Relaxed structures from a DFT study of the etch step *Ir + *OH + HBr(g) → *Ir-Br + H2O(g) (HBr turning OH into H2O; once the site has reacted with 1 HBr) on bare IrO2(110)

They can include metastable forms and reference structures, such as a clean host or a free molecule. Learned potentials proposed many of the starting structures, and made any amorphous part.

A slab (BrHIr36O72), relaxed in r2SCAN+rVV10 with the first 36 atoms held:
110
Lattice="11.395 0 0 -4.3741 10.5221 0 0 0 25" pbc="T T F"
O 0 0 6
O 8.767 1.754 6
O 6.139 3.507 6
O 3.511 5.261 6
O 0.882 7.015 6
O -1.746 8.768 6
O 2.398 0.747 7.21
Ir 4.383 0.877 7.21
Ir 10.081 0.877 7.21
O 6.369 1.006 7.21
O -0.23 2.501 7.21
Ir 1.755 2.631 7.21
Ir 7.453 2.631 7.21
O 3.741 2.76 7.21
O 8.537 4.255 7.21
Ir -0.873 4.384 7.21
Ir 4.825 4.384 7.21
O 1.113 4.513 7.21
O 5.908 6.008 7.21
Ir 2.196 6.138 7.21
Ir 7.894 6.138 7.21
O -1.516 6.267 7.21
O 3.28 7.762 7.21
Ir -0.432 7.891 7.21
Ir 5.266 7.891 7.21
O 7.251 8.021 7.21
O 0.652 9.516 7.21
Ir -3.06 9.645 7.21
Ir 2.638 9.645 7.21
O 4.623 9.774 7.21
O 0 0 8.419
O 8.767 1.754 8.419
O 6.139 3.507 8.419
O 3.511 5.261 8.419
O 0.882 7.015 8.419
O -1.746 8.768 8.419
O 4.235 0.655 9.121
O 1.648 2.462 9.128
O -1.011 4.184 9.124
O 7.755 5.93 9.126
O 5.134 7.687 9.124
O 2.522 9.48 9.128
O 6.733 1.564 10.281
Ir 3.038 1.685 10.343
O 4.116 3.31 10.281
Ir 0.399 3.448 10.338
O 1.484 5.072 10.28
Ir 9.166 5.201 10.343
O -1.145 6.826 10.285
Ir 6.54 6.953 10.343
O 7.624 8.577 10.285
Ir 3.913 8.706 10.339
O 4.996 10.332 10.28
Ir 1.272 10.466 10.343
O 1.942 0.067 10.428
Ir 8.723 1.69 10.366
O -0.685 1.822 10.436
Ir 6.097 3.445 10.366
O 8.083 3.574 10.441
Ir 3.468 5.196 10.366
O 5.454 5.328 10.441
Ir 0.84 6.953 10.363
O 2.827 7.082 10.436
Ir -1.788 8.706 10.375
O 0.198 8.833 10.428
Ir 6.98 10.459 10.363
O 4.36 0.841 11.564
O 1.811 2.716 11.553
O -0.814 4.47 11.558
O 7.951 6.223 11.566
O 5.323 7.979 11.558
O 2.695 9.73 11.553
O 8.673 1.621 12.316
O 6.047 3.37 12.316
O 3.424 5.123 12.316
O 0.802 6.87 12.313
O -1.839 8.629 12.344
O 6.918 10.392 12.313
O 2.291 0.612 13.489
Ir 9.977 0.744 13.548
O -0.318 2.364 13.518
Ir 1.667 2.486 13.453
Ir 7.356 2.492 13.547
O 8.445 4.119 13.515
Ir -0.966 4.241 13.46
Ir 4.733 4.242 13.547
O 5.818 5.872 13.515
Ir 2.113 5.991 13.548
Ir 7.801 6 13.472
O 3.187 7.629 13.518
Ir -0.488 7.728 13.542
Ir 5.169 7.751 13.46
O 0.568 9.365 13.49
Ir -3.19 9.531 13.542
Ir 2.538 9.509 13.453
Ir 4.289 0.736 13.557
O 6.278 0.87 13.563
O 3.65 2.623 13.562
O 1.026 4.367 13.598
O -1.602 6.123 13.614
O 7.151 7.886 13.614
O 4.521 9.639 13.598
O 8.689 1.645 14.709
O 6.069 3.404 14.707
O 3.44 5.147 14.709
O 0.814 6.88 14.71
O 6.923 10.408 14.71
O -1.867 8.586 14.815
H -1.451 9.209 15.445
Br 4.213 0.623 15.989

A slab (Br2H2Ir36O72), relaxed in r2SCAN+rVV10 with the first 36 atoms held:
112
Lattice="11.395 0 0 -4.3741 10.5221 0 0 0 25" pbc="T T F"
O 0 0 6
O 8.767 1.754 6
O 6.139 3.507 6
O 3.511 5.261 6
O 0.882 7.015 6
O -1.746 8.768 6
O 2.398 0.747 7.21
Ir 4.383 0.877 7.21
Ir 10.081 0.877 7.21
O 6.369 1.006 7.21
O -0.23 2.501 7.21
Ir 1.755 2.631 7.21
Ir 7.453 2.631 7.21
O 3.741 2.76 7.21
O 8.537 4.255 7.21
Ir -0.873 4.384 7.21
Ir 4.825 4.384 7.21
O 1.113 4.513 7.21
O 5.908 6.008 7.21
Ir 2.196 6.138 7.21
Ir 7.894 6.138 7.21
O -1.516 6.267 7.21
O 3.28 7.762 7.21
Ir -0.432 7.891 7.21
Ir 5.266 7.891 7.21
O 7.251 8.021 7.21
O 0.652 9.516 7.21
Ir -3.06 9.645 7.21
Ir 2.638 9.645 7.21
O 4.623 9.774 7.21
O 0 0 8.419
O 8.767 1.754 8.419
O 6.139 3.507 8.419
O 3.511 5.261 8.419
O 0.882 7.015 8.419
O -1.746 8.768 8.419
O 4.248 0.674 9.124
O 1.66 2.477 9.127
O -0.972 4.246 9.128
O 7.758 5.935 9.123
O 5.177 7.747 9.128
O 2.532 9.498 9.127
O 6.742 1.575 10.294
Ir 3.046 1.697 10.345
O 4.123 3.322 10.294
Ir 0.408 3.455 10.336
O 1.489 5.083 10.296
Ir 9.162 5.213 10.345
O -1.149 6.836 10.304
Ir 6.554 6.954 10.345
O 7.636 8.578 10.304
Ir 3.917 8.718 10.336
O 5.004 10.341 10.296
Ir 1.28 10.479 10.345
O 1.953 0.077 10.424
Ir 8.732 1.7 10.366
O -0.674 1.83 10.42
Ir 6.104 3.456 10.365
O 8.091 3.58 10.414
Ir 3.474 5.209 10.366
O 5.457 5.338 10.414
Ir 0.841 6.966 10.359
O 2.831 7.094 10.42
Ir -1.78 8.717 10.38
O 0.204 8.848 10.423
Ir 6.992 10.465 10.359
O 4.376 0.865 11.57
O 1.808 2.715 11.552
O -0.824 4.452 11.553
O 7.865 6.094 11.57
O 5.309 7.962 11.553
O 2.695 9.727 11.553
O 8.689 1.652 12.318
O 6.067 3.399 12.319
O 3.447 5.15 12.318
O 0.823 6.902 12.314
O 6.939 10.424 12.314
O -1.818 8.66 12.358
O 2.303 0.649 13.503
O -0.305 2.394 13.531
Ir 1.683 2.52 13.455
O 8.467 4.145 13.522
Ir -0.952 4.27 13.456
O 5.834 5.902 13.522
Ir -0.444 7.743 13.536
O 3.21 7.652 13.531
Ir 5.191 7.775 13.456
O 0.598 9.39 13.503
Ir 2.563 9.536 13.455
Ir -3.192 9.576 13.536
Ir 4.306 0.761 13.561
Ir 9.987 0.776 13.554
O 6.298 0.898 13.568
Ir 7.375 2.525 13.553
O 3.668 2.653 13.568
Ir 4.758 4.272 13.553
O 1.039 4.399 13.588
Ir 2.14 6.013 13.554
Ir 7.829 6.041 13.563
O -1.566 6.151 13.551
O 7.163 7.93 13.551
O 4.546 9.663 13.588
O 8.696 1.664 14.714
O 6.07 3.405 14.713
O 3.456 5.161 14.714
O 0.841 6.903 14.719
O 6.934 10.441 14.719
O -1.825 8.649 14.96
H -2.294 7.948 15.525
H -1.357 9.35 15.533
Br 4.164 0.548 16.007
Br 7.927 6.191 16.012

A slab (Br2Ir36O71), relaxed in r2SCAN+rVV10 with the first 36 atoms held:
109
Lattice="11.395 0 0 -4.3741 10.5221 0 0 0 25" pbc="T T F"
O 0 0 6
O 8.767 1.754 6
O 6.139 3.507 6
O 3.511 5.261 6
O 0.882 7.015 6
O -1.746 8.768 6
O 2.398 0.747 7.21
Ir 4.383 0.877 7.21
Ir 10.081 0.877 7.21
O 6.369 1.006 7.21
O -0.23 2.501 7.21
Ir 1.755 2.631 7.21
Ir 7.453 2.631 7.21
O 3.741 2.76 7.21
O 8.537 4.255 7.21
Ir -0.873 4.384 7.21
Ir 4.825 4.384 7.21
O 1.113 4.513 7.21
O 5.908 6.008 7.21
Ir 2.196 6.138 7.21
Ir 7.894 6.138 7.21
O -1.516 6.267 7.21
O 3.28 7.762 7.21
Ir -0.432 7.891 7.21
Ir 5.266 7.891 7.21
O 7.251 8.021 7.21
O 0.652 9.516 7.21
Ir -3.06 9.645 7.21
Ir 2.638 9.645 7.21
O 4.623 9.774 7.21
O 0 0 8.419
O 8.767 1.754 8.419
O 6.139 3.507 8.419
O 3.511 5.261 8.419
O 0.882 7.015 8.419
O -1.746 8.768 8.419
O 4.238 0.659 9.123
O 1.66 2.471 9.128
O -1.002 4.196 9.122
O 7.763 5.942 9.126
O 5.141 7.7 9.122
O 2.527 9.496 9.128
O 6.734 1.569 10.285
Ir 3.042 1.686 10.347
O 4.121 3.314 10.285
Ir 0.404 3.452 10.335
O 1.489 5.078 10.283
Ir 9.17 5.207 10.342
O -1.142 6.833 10.304
Ir 6.545 6.959 10.342
O 7.63 8.583 10.304
Ir 3.915 8.713 10.335
O 5 10.338 10.283
Ir 1.272 10.471 10.347
O 1.946 0.071 10.436
Ir 8.727 1.697 10.362
O -0.68 1.827 10.424
Ir 6.102 3.452 10.362
O 8.087 3.581 10.429
Ir 3.474 5.202 10.362
O 5.459 5.334 10.43
Ir 0.843 6.96 10.361
O 2.831 7.088 10.424
Ir -1.784 8.712 10.402
O 0.201 8.839 10.436
Ir 6.986 10.465 10.361
O 4.343 0.816 11.576
O 1.808 2.713 11.551
O -0.813 4.467 11.55
O 7.946 6.217 11.564
O 5.319 7.979 11.55
O 2.693 9.726 11.551
O 8.682 1.643 12.308
O 6.061 3.391 12.308
O 3.441 5.14 12.308
O 0.82 6.895 12.306
O 6.934 10.419 12.306
O -1.826 8.649 12.407
Ir 9.975 0.763 13.544
O 6.293 0.891 13.526
O -0.307 2.374 13.525
Ir 1.681 2.499 13.452
Ir 7.367 2.513 13.538
O 3.664 2.645 13.524
O 8.459 4.138 13.518
Ir -0.952 4.248 13.451
Ir 4.749 4.26 13.538
O 5.83 5.892 13.519
Ir 2.132 5.996 13.544
Ir 7.816 6.021 13.475
O 3.193 7.642 13.524
Ir 5.17 7.766 13.451
Ir 2.545 9.526 13.452
O 2.298 0.637 13.558
Ir 4.306 0.761 13.579
O 1.041 4.377 13.575
O -1.577 6.12 13.598
Ir -0.448 7.717 13.597
O 7.139 7.908 13.599
O 0.588 9.381 13.559
Ir -3.215 9.563 13.596
O 4.525 9.656 13.573
O 8.689 1.66 14.704
O 6.086 3.428 14.699
O 3.455 5.154 14.705
O 0.85 6.851 14.732
O 6.883 10.429 14.732
Br -1.899 8.538 15.434
Br 4.397 0.903 15.986

A slab (Br2Ir36O71), relaxed in r2SCAN+rVV10 with the first 36 atoms held:
109
Lattice="11.395 0 0 -4.3741 10.5221 0 0 0 25" pbc="T T F"
O 0 0 6
O 8.767 1.754 6
O 6.139 3.507 6
O 3.51 5.261 6
O 0.882 7.015 6
O -1.746 8.768 6
O 2.398 0.747 7.21
Ir 4.383 0.877 7.21
Ir 10.081 0.877 7.21
O 6.369 1.006 7.21
O -0.23 2.501 7.21
Ir 1.755 2.63 7.21
Ir 7.453 2.63 7.21
O 3.741 2.76 7.21
O 8.537 4.255 7.21
Ir -0.873 4.384 7.21
Ir 4.824 4.384 7.21
O 1.112 4.514 7.21
O 5.908 6.008 7.21
Ir 2.196 6.138 7.21
Ir 7.894 6.138 7.21
O -1.516 6.267 7.21
O 3.28 7.762 7.21
Ir -0.432 7.892 7.21
Ir 5.266 7.892 7.21
O 7.251 8.021 7.21
O 0.652 9.516 7.21
Ir -3.06 9.645 7.21
Ir 2.638 9.645 7.21
O 4.623 9.774 7.21
O 0 0 8.419
O 8.767 1.754 8.419
O 6.139 3.507 8.419
O 3.51 5.261 8.419
O 0.882 7.015 8.419
O -1.746 8.768 8.419
O 4.527 1.092 9.123
O 1.867 2.782 9.128
O -0.734 4.597 9.122
O 8.037 6.353 9.126
O 5.409 8.101 9.122
O 2.733 9.804 9.128
Ir 5.727 0.071 10.347
O 2.037 0.188 10.3
Ir 3.123 1.808 10.347
O -0.601 1.946 10.272
Ir 0.482 3.572 10.334
O 8.166 3.7 10.268
Ir -2.146 5.325 10.341
O 5.539 5.453 10.268
Ir 6.623 7.077 10.341
O 2.91 7.206 10.272
Ir 3.995 8.831 10.334
O 0.274 8.968 10.3
Ir 0.048 0.064 10.362
O 6.826 1.689 10.419
Ir 8.81 1.819 10.359
O 4.196 3.444 10.419
Ir 6.182 3.573 10.358
O 1.567 5.197 10.432
Ir 3.554 5.326 10.359
Ir 0.923 7.083 10.362
Ir -1.704 8.831 10.404
O 5.08 10.457 10.432
O -1.062 6.949 10.46
O 7.706 8.702 10.46
O 4.403 0.905 11.575
O 1.707 2.559 11.553
O -0.929 4.291 11.55
O 7.835 6.05 11.563
O 5.201 7.805 11.55
O 2.59 9.573 11.553
O 0.09 0.166 12.304
O 8.856 1.907 12.306
O 6.238 3.656 12.306
O 3.618 5.403 12.306
O 1.001 7.162 12.304
O -1.652 8.909 12.403
Ir 1.867 2.779 13.45
Ir -0.764 4.532 13.449
Ir 5.36 8.049 13.449
Ir 2.732 9.806 13.449
Ir 10.162 1.046 13.542
O 6.474 1.16 13.465
Ir 7.549 2.789 13.537
O 3.842 2.916 13.465
Ir 4.933 4.534 13.537
O 1.223 4.655 13.502
Ir 2.322 6.278 13.542
Ir 8.003 6.301 13.47
O -1.396 6.396 13.528
O 7.325 8.181 13.528
O 4.711 9.931 13.503
O 2.481 0.907 13.609
Ir 4.483 1.026 13.573
O -0.123 2.651 13.592
O 8.642 4.409 13.58
O 6.01 6.165 13.58
O 3.378 7.919 13.593
Ir -0.263 7.992 13.59
O 0.767 9.654 13.609
Ir -3.032 9.839 13.591
O 0.024 0.149 14.727
O 8.846 1.896 14.703
O 6.253 3.678 14.696
O 3.611 5.388 14.703
O 1.011 7.094 14.728
Br -1.734 8.785 15.429
Br 4.619 1.23 15.972

A slab (Br2Ir36O71), relaxed in r2SCAN+rVV10 with the first 36 atoms held:
109
Lattice="11.395 0 0 -4.3741 10.5221 0 0 0 25" pbc="T T F"
O 0 0 6
O 8.767 1.754 6
O 6.139 3.507 6
O 3.511 5.261 6
O 0.882 7.015 6
O -1.746 8.768 6
O 2.398 0.747 7.21
Ir 4.383 0.877 7.21
Ir 10.081 0.877 7.21
O 6.369 1.006 7.21
O -0.23 2.501 7.21
Ir 1.755 2.631 7.21
Ir 7.453 2.631 7.21
O 3.741 2.76 7.21
O 8.537 4.255 7.21
Ir -0.873 4.384 7.21
Ir 4.825 4.384 7.21
O 1.113 4.513 7.21
O 5.908 6.008 7.21
Ir 2.196 6.138 7.21
Ir 7.894 6.138 7.21
O -1.516 6.267 7.21
O 3.28 7.762 7.21
Ir -0.432 7.891 7.21
Ir 5.266 7.891 7.21
O 7.251 8.021 7.21
O 0.652 9.516 7.21
Ir -3.06 9.645 7.21
Ir 2.638 9.645 7.21
O 4.623 9.774 7.21
O 0 0 8.419
O 8.767 1.754 8.419
O 6.139 3.507 8.419
O 3.511 5.261 8.419
O 0.882 7.015 8.419
O -1.746 8.768 8.419
O 4.241 0.663 9.125
O 1.617 2.419 9.122
O -0.983 4.235 9.128
O 7.752 5.925 9.123
O 5.17 7.732 9.128
O 2.495 9.436 9.122
O 6.739 1.562 10.27
Ir 3.029 1.69 10.341
O 4.112 3.315 10.27
Ir 0.401 3.444 10.334
O 1.484 5.07 10.274
Ir 9.155 5.208 10.347
O -1.153 6.828 10.301
Ir 6.551 6.945 10.347
O 7.629 8.57 10.301
Ir 3.909 8.707 10.334
O 4.994 10.331 10.274
Ir 1.281 10.46 10.341
Ir 8.724 1.69 10.359
O -0.684 1.819 10.431
Ir 6.096 3.443 10.358
O 8.082 3.572 10.418
Ir 3.468 5.197 10.359
O 5.452 5.327 10.418
Ir 0.835 6.952 10.362
O 2.824 7.081 10.431
Ir -1.787 8.707 10.404
Ir 6.981 10.455 10.362
O 1.945 0.067 10.459
O 0.197 8.836 10.459
O 1.811 2.724 11.55
O 2.703 9.733 11.55
O 4.443 0.966 11.563
O -0.825 4.456 11.553
O 7.876 6.111 11.575
O 5.313 7.964 11.553
O 8.661 1.615 12.306
O 6.04 3.361 12.306
O 3.423 5.11 12.306
O 0.793 6.851 12.304
O 6.904 10.377 12.304
O -1.838 8.631 12.403
Ir 1.648 2.485 13.449
Ir -0.983 4.238 13.45
Ir 5.173 7.734 13.45
Ir 2.545 9.491 13.449
O 2.28 0.621 13.528
Ir 4.276 0.716 13.47
Ir 9.957 0.74 13.542
O -0.339 2.362 13.501
Ir 7.345 2.484 13.537
O 8.437 4.101 13.465
Ir 4.73 4.229 13.537
O 5.805 5.858 13.465
Ir 2.117 5.971 13.542
O 3.194 7.608 13.502
O 0.58 9.358 13.529
O 6.269 0.852 13.58
O 3.637 2.608 13.58
O 1.007 4.366 13.593
Ir 7.796 5.991 13.573
O -1.597 6.11 13.609
Ir -0.458 7.7 13.591
O 7.137 7.885 13.609
Ir -3.227 9.547 13.591
O 4.527 9.621 13.593
O 8.667 1.629 14.703
O 6.026 3.339 14.696
O 3.433 5.122 14.703
O 0.859 6.867 14.728
O 6.893 10.444 14.727
Br -1.755 8.754 15.429
Br 7.66 5.787 15.972

A slab (Br2Ir36O71), relaxed in r2SCAN+rVV10 with the first 36 atoms held:
109
Lattice="11.395 0 0 -4.3741 10.5221 0 0 0 25" pbc="T T F"
O 0 0 6
O 8.767 1.754 6
O 6.139 3.507 6
O 3.511 5.261 6
O 0.882 7.015 6
O -1.746 8.768 6
O 2.398 0.747 7.21
Ir 4.383 0.877 7.21
Ir 10.081 0.877 7.21
O 6.369 1.006 7.21
O -0.23 2.501 7.21
Ir 1.755 2.631 7.21
Ir 7.453 2.631 7.21
O 3.741 2.76 7.21
O 8.537 4.255 7.21
Ir -0.873 4.384 7.21
Ir 4.825 4.384 7.21
O 1.113 4.513 7.21
O 5.908 6.008 7.21
Ir 2.196 6.138 7.21
Ir 7.894 6.138 7.21
O -1.516 6.267 7.21
O 3.28 7.762 7.21
Ir -0.432 7.891 7.21
Ir 5.266 7.891 7.21
O 7.251 8.021 7.21
O 0.652 9.516 7.21
Ir -3.06 9.645 7.21
Ir 2.638 9.645 7.21
O 4.623 9.774 7.21
O 0 0 8.419
O 8.767 1.754 8.419
O 6.139 3.507 8.419
O 3.511 5.261 8.419
O 0.882 7.015 8.419
O -1.746 8.768 8.419
O 4.244 0.668 9.122
O 1.66 2.478 9.128
O -0.975 4.244 9.129
O 7.754 5.928 9.123
O 5.174 7.743 9.129
O 2.533 9.498 9.128
O 6.741 1.573 10.289
Ir 3.045 1.695 10.344
O 4.121 3.321 10.29
Ir 0.405 3.454 10.338
O 1.486 5.08 10.285
Ir 9.158 5.211 10.346
O -1.151 6.833 10.304
Ir 6.553 6.95 10.346
O 7.634 8.575 10.304
Ir 3.916 8.714 10.338
O 5.003 10.337 10.285
Ir 1.279 10.477 10.344
O 1.951 0.075 10.429
Ir 8.732 1.696 10.365
O -0.675 1.827 10.418
Ir 6.102 3.453 10.363
O 8.088 3.576 10.416
Ir 3.47 5.207 10.365
O 5.454 5.334 10.416
Ir 0.834 6.966 10.362
O 2.828 7.092 10.418
Ir -1.782 8.715 10.377
O 0.202 8.845 10.429
Ir 6.995 10.459 10.362
O 4.371 0.858 11.565
O 1.806 2.71 11.554
O -0.826 4.452 11.557
O 7.868 6.099 11.57
O 5.311 7.961 11.557
O 2.692 9.723 11.554
O 8.683 1.642 12.316
O 6.06 3.389 12.315
O 3.44 5.14 12.316
O 0.827 6.88 12.299
O 6.918 10.419 12.299
O -1.825 8.65 12.36
O 2.303 0.635 13.491
O -0.309 2.39 13.525
Ir 1.678 2.511 13.457
Ir 7.37 2.517 13.548
O 8.461 4.138 13.503
Ir -0.957 4.27 13.462
Ir 4.751 4.264 13.548
O 5.829 5.894 13.503
O 3.208 7.647 13.526
Ir -0.469 7.753 13.539
Ir 5.193 7.77 13.462
O 0.584 9.385 13.491
Ir 2.556 9.528 13.457
Ir -3.174 9.557 13.539
Ir 4.3 0.752 13.562
Ir 9.989 0.766 13.552
O 6.292 0.889 13.566
O 3.662 2.643 13.566
O 1.033 4.393 13.596
Ir 2.13 6.011 13.552
Ir 7.822 6.03 13.572
O -1.579 6.155 13.576
O 7.172 7.92 13.576
O 4.543 9.655 13.596
O 8.696 1.66 14.703
O 6.063 3.393 14.701
O 3.451 5.16 14.703
O 0.827 6.913 14.709
O 6.948 10.432 14.708
Br 4.139 0.51 15.954
Br 7.845 6.064 15.977
